Calculated properties

Formula  Space group  Case  Method  Electronic DOS in a window of about ±0.4 eV centered on the Fermi energy [states/eV per atom]
Cu2PdY3  P4/mmm, No. 123  neutral vacant yttrium site (next to 4 Cu and 4 Pd), 24-atom supercell  optB88-vdW  0.745